Calculated properties

* MgV2O5 (Cmcm), (0 2 3) surface, on: anion, u: V 3.2: r2SCAN+U with 3.2 eV on V anion-site hydrogen adsorption energy ΔE_ads -1.27 eV